Computed values

Compound  Case  Theory  Remark  Result
gas-phase reaction Ag(OtBu) → Ag + OtBu  -  a collision-limit estimate on r2SCAN-D4//PBE0-D3(BJ)  not checked against measurements  common logarithm of an upper bound on the high-pressure-limit rate constant in s⁻¹ at 200 °C -3.9; common logarithm of an upper bound on the high-pressure-limit rate constant in s⁻¹ at 300 °C -0.4; common logarithm of an upper bound on the high-pressure-limit rate constant in s⁻¹ at 400 °C 2.1
gas-phase reaction Cu(hfac)2(thf) → Cu(hfac)2 + THF  hfac: hexafluoroacetylacetonato, thf: tetrahydrofuran  a collision-limit estimate on r2SCAN-D4//PBE0-D3(BJ)  not checked against measurements; at the collision or kT/h limit  common logarithm of an upper bound on the high-pressure-limit rate constant in s⁻¹ at 300 °C 13.1
gas-phase reaction In(MeCp) → In + MeCp  -  a collision-limit estimate on ωB97M(2)//PBE0-D3(BJ)  not checked against measurements; spin-orbit coupling is treated only roughly  common logarithm of an upper bound on the high-pressure-limit rate constant in s⁻¹ at 200 °C -17.3; common logarithm of an upper bound on the high-pressure-limit rate constant in s⁻¹ at 300 °C -11.4; common logarithm of an upper bound on the high-pressure-limit rate constant in s⁻¹ at 400 °C -7.2
gas-phase reaction Si(OtBu)4 → Si(OtBu)3 + OtBu  -  a collision-limit estimate on PBE0-D3(BJ)  not checked against measurements  common logarithm of an upper bound on the high-pressure-limit rate constant in s⁻¹ at 200 °C -33.8; common logarithm of an upper bound on the high-pressure-limit rate constant in s⁻¹ at 300 °C -24.1; common logarithm of an upper bound on the high-pressure-limit rate constant in s⁻¹ at 400 °C -17.3
gas-phase reaction Co(iPr-amd)2 → Co(iPr-amd) + iPr-amd  iPr-amd: N,N'-diisopropylacetamidinato  a collision-limit estimate on ωB97M-V//PBE0-D3(BJ)  not checked against measurements  common logarithm of an upper bound on the high-pressure-limit rate constant in s⁻¹ at 200 °C -25.0; common logarithm of an upper bound on the high-pressure-limit rate constant in s⁻¹ at 300 °C -16.9; common logarithm of an upper bound on the high-pressure-limit rate constant in s⁻¹ at 400 °C -11.3
gas-phase reaction SnH3(NH2) → SnH2(NH2) + H  -  a collision-limit estimate on ωB97M-V//PBE0-D3(BJ)  not checked against measurements  common logarithm of an upper bound on the high-pressure-limit rate constant in s⁻¹ at 200 °C -17.0; common logarithm of an upper bound on the high-pressure-limit rate constant in s⁻¹ at 300 °C -11.2; common logarithm of an upper bound on the high-pressure-limit rate constant in s⁻¹ at 400 °C -7.0
the gas-phase reaction CuCl(NCMe) → CuCl + MeCN  NCMe: acetonitrile  a collision-limit estimate on r2SCAN-D4//PBE0-D3(BJ)  not checked against measurements  common logarithm of an upper bound on the high-pressure-limit rate constant in s⁻¹ at 200 °C -4.8; common logarithm of an upper bound on the high-pressure-limit rate constant in s⁻¹ at 300 °C -0.9; common logarithm of an upper bound on the high-pressure-limit rate constant in s⁻¹ at 400 °C 1.8
gas-phase reaction NBr → N + Br  -  a collision-limit estimate on CCSD(T)//PBE0-D3(BJ)  not checked against measurements  common logarithm of an upper bound on the high-pressure-limit rate constant in s⁻¹ at 200 °C -6.6; common logarithm of an upper bound on the high-pressure-limit rate constant in s⁻¹ at 300 °C -2.9; common logarithm of an upper bound on the high-pressure-limit rate constant in s⁻¹ at 400 °C -0.2
the gas-phase reaction FeCpEt(CO)2 → FeCpEt(CO) + CO  -  a collision-limit estimate on PBE0-D3(BJ)  not checked against measurements; a ground state's spin is unsure  common logarithm of an upper bound on the high-pressure-limit rate constant in s⁻¹ at 200 °C 2.5; common logarithm of an upper bound on the high-pressure-limit rate constant in s⁻¹ at 300 °C 5.2; common logarithm of an upper bound on the high-pressure-limit rate constant in s⁻¹ at 400 °C 7.0
gas-phase reaction Ca(C5Me5)2 → Ca(C5Me5) + C5Me5  -  a collision-limit estimate on ωB97M(2)//PBE0-D3(BJ)  not checked against measurements  common logarithm of an upper bound on the high-pressure-limit rate constant in s⁻¹ at 200 °C -16.9; common logarithm of an upper bound on the high-pressure-limit rate constant in s⁻¹ at 300 °C -10.3; common logarithm of an upper bound on the high-pressure-limit rate constant in s⁻¹ at 400 °C -5.6
the gas-phase reaction NbF4(OMe) → NbF4 + OMe  -  a collision-limit estimate on ωB97M(2)//PBE0-D3(BJ)  not checked against measurements  common logarithm of an upper bound on the high-pressure-limit rate constant in s⁻¹ at 200 °C -23.0; common logarithm of an upper bound on the high-pressure-limit rate constant in s⁻¹ at 300 °C -15.6; common logarithm of an upper bound on the high-pressure-limit rate constant in s⁻¹ at 400 °C -10.4
gas-phase reaction BPhCl2 → BCl2 + Ph  -  a collision-limit estimate on CCSD(T)//PBE0-D3(BJ)  not checked against measurements  common logarithm of an upper bound on the high-pressure-limit rate constant in s⁻¹ at 200 °C -35.0; common logarithm of an upper bound on the high-pressure-limit rate constant in s⁻¹ at 300 °C -25.5; common logarithm of an upper bound on the high-pressure-limit rate constant in s⁻¹ at 400 °C -18.8
gas-phase reaction Ca(acnac)2 → Ca(acnac) + acnac  acnac: 4-methylamino-3-penten-2-onato  a collision-limit estimate on ωB97M(2)//PBE0-D3(BJ)  not checked against measurements  common logarithm of an upper bound on the high-pressure-limit rate constant in s⁻¹ at 200 °C -30.7; common logarithm of an upper bound on the high-pressure-limit rate constant in s⁻¹ at 300 °C -21.8; common logarithm of an upper bound on the high-pressure-limit rate constant in s⁻¹ at 400 °C -15.5
the gas-phase reaction [Sb(OH)3]2 → 2 Sb(OH)3  -  a collision-limit estimate on r2SCAN-D4//PBE0-D3(BJ)  not checked against measurements  common logarithm of an upper bound on the high-pressure-limit rate constant in s⁻¹ at 200 °C 12.9
gas-phase reaction Ru(CO)4(PEt3) → Ru(CO)4 + PEt3  -  a collision-limit estimate on ωB97M(2)//PBE0-D3(BJ)  not checked against measurements  common logarithm of an upper bound on the high-pressure-limit rate constant in s⁻¹ at 200 °C -3.2; common logarithm of an upper bound on the high-pressure-limit rate constant in s⁻¹ at 300 °C 0.8; common logarithm of an upper bound on the high-pressure-limit rate constant in s⁻¹ at 400 °C 3.6
gas-phase reaction SiH3 → SiH2 + H  -  a collision-limit estimate on PBE0-D3(BJ)  not checked against measurements  common logarithm of an upper bound on the high-pressure-limit rate constant in s⁻¹ at 200 °C -17.0; common logarithm of an upper bound on the high-pressure-limit rate constant in s⁻¹ at 300 °C -11.2; common logarithm of an upper bound on the high-pressure-limit rate constant in s⁻¹ at 400 °C -7.2